Simulation summary

Q: What does r2SCAN meta-GGA give for Pt diffusion along the Σ3 (111)[1-10] symmetric tilt grain boundary in fcc Cu (remark: this method missed its lab check)?
A: The segregation energy from its most stable site in bulk Cu (negative if bound) is 0.01 eV.